the gas-phase dissociation GeHFCl → GeFCl + H was studied in r²SCAN-D4//ωB97X-D3(BJ) (remark: not checked against measurements), where its bond dissociation energy at 0 K equals 1.28 eV.
gaseous AlMe3(C2H4) (name: (ethylene)trimethylaluminium) was studied in ωB97M-V without VV10//ωB97X-D3(BJ) (remark: not checked against measurements), where its mean static electronic polarizability equals 13.9 Å³.
the reaction MoOCl4(g) + 4 Zn(C2H5)2(g) → Mo(s) + 4 Zn(C2H5)Cl(g) + 7/2 C2H4(g) + CO(g) + 3 H2(g) was studied in r²SCAN+rVV10//rev-vdW-DF2 (remark: this method missed its lab check, putting depositions too far uphill), where its electronic reaction energy equals 2.17 eV, its reaction free energy with each gas at 1 bar (200 °C) equals -2.85 eV, its reaction free energy with each gas at 1 bar (300 °C) equals -3.73 eV and its reaction free energy with each gas at 1 bar (400 °C) equals -4.61 eV.
Within ωB97M-V/SMD//B3LYP-D4, the second transition state in the aqueous cleavage of the Si-O bond of Si(OH)3-OSn(OH)3 (a cluster model of a silicate of Sn) by HF2⁻ (3 further explicit waters, etchant at 1 mol/L, associative path; at this point: H transfer) is found to have a Si-O Wiberg bond order (bond to the leaving group) of 0.76, an intrinsic atomic orbital charge on the central Si of 1.89 e and an intrinsic atomic orbital charge on the leaving O of -1.05 e.
Within r2SCAN, an In atom (bonded to 5 O; 3.50 Å from the defect) at interstitial H (charge -1; as a hydroxyl; nearest metals In at 2.6 Å, In at 2.7 Å, In at 3.0 Å, Zn at 3.0 Å and In at 3.2 Å) in a-InGaZnO (In:Ga:Zn = 4:2:3) (remark: such values missed their lab check, which had only other elements; a learned potential made the glass; metals trap two of the electrons, and in HSE06 such forms are almost never as stable as charge +1) is found to have a quadrupole coupling C_Q of ¹¹⁵In of 312 MHz and a field-gradient asymmetry η of 0.62.
A Cl atom (in C2H6ClSi; bonded to Si; accepting an H bond from N) of the adsorbed product of the step N-H* + SiMe3Cl → N-SiMe2Cl* + CH4 on NH₂/NH-terminated β-Si₃N₄(0001) with 6.0 NH₂ nm⁻² and 6.0 NH nm⁻² (0.67 nm⁻² coverage) was studied in HSE06 ΔSCF on r²SCAN+rVV10 geometries (remark: not checked against measurements; the product may have lower forms), where its core-level Cl 2p3/2 binding-energy shift (relative to Cl bonded to Si in gaseous SiMe3Cl) equals -1.57 eV.
Within harmonic transition-state theory on rev-vdW-DF2, the reaction AlCpCl2* → AlCl2* + (Cp)* on Al/Sc-terminated Al3Sc(111) (remark: this method missed its lab check on barriers; the surface itself rearranges; no saddle, as the path falls straight to the products) is found to have a log10 of the forward rate constant in s⁻¹ (200 °C) of 11.0, a log10 of the forward rate constant in s⁻¹ (300 °C) of 11.2, a log10 of the forward rate constant in s⁻¹ (400 °C) of 11.3, a log10 of the backward rate constant in s⁻¹ (300 °C, per site at unit coverages) of 5.5 and a log10 of the reaction probability per collision from the gas (300 °C) of 0.0.
Zn substituting for Cu (ZnCu) in cuprous oxide (Cu₂O) (Pn-3m) (lowest formation energy configuration for each q) was studied in HSE06 (remark: the supercell may bias an open shell's anisotropy; not checked against measurements), where its lowest principal value of the elastic dipole (positive if it expands the crystal) (charge 0) equals 2.0 eV, its middle principal value of the elastic dipole (positive if it expands the crystal) (charge 0) equals 2.7 eV and its highest principal value of the elastic dipole (positive if it expands the crystal) (charge 0) equals 3.2 eV.
The coherent twin boundary with (111) as the twin plane in zinc telluride (ZnTe) (F-43m) (twinned by rotation, not reflection, boundary recurring every 36 Å) was studied in HSE06 on r²SCAN geometries (remark: not checked against measurements; a shift away from the gap comes only from the repetition), where its theoretical band gap narrowing equals -0.002 eV, its valence band edge relative to the perfect crystal's equals 0.004 eV and its conduction band edge relative to the perfect crystal's equals 0.006 eV.
polar orthorhombic ZrO₂ with both Si substitution (6.25% of cation sites) and uncompensated O-site vacancies (1.56% of O sites) (cell and ions relaxed to zero stress, single Zr₃₀Si₂O₆₃ SQS cell, single-domain state, 1 along the long axis, 3 along P measured from the fluorite phase) was studied in r²SCAN+rVV10 (remark: not checked against measurements), where its elastic constant C44 equals 80 GPa, its elastic constant C55 equals 55 GPa and its elastic constant C66 equals 94 GPa.
Si_Ge at the (111) intrinsic stacking fault in germanium (Ge) (Fd-3m) (defect charge of 0) was studied in r²SCAN (VASP), where its relaxation volume (far from the fault) equals -3.3 Å³.
The reaction OH* + phenol → OPh* + H2O on model SiOCH: methylated a-SiO₂, 2.8 Si-CH₃ nm⁻², 1.4 OH nm⁻² (10 Pa gas pressure, 1.45 nm² cell) was studied in transition-state theory on r²SCAN+rVV10 (remark: this method missed its lab check on sticking probabilities; one patch of a glass that a learned potential made; the slab may have a lower form; with estimated vibrations), where its Arrhenius activation energy of the reaction from the adsorbed state (250 °C) equals 1.39 eV, its log10 of the prefactor of the reaction from the adsorbed state in s⁻¹ (250 °C) equals 11.8, its log10 of the rate constant of the reaction from the adsorbed state in s⁻¹ (250 °C) equals -1.6, its log10 of the reverse rate constant in s⁻¹ (250 °C) equals 1.7 and its log10 of the reaction probability per collision (250 °C) equals -12.0.